DFT results

Within PBEsol, MoNbV [P3m1] is found to have an atomic volume of 15 Å³ per atom. Fe₄PdZr [F4̄3m] was studied in EAM (force field), where its atomic volume equals 13 Å³ per atom.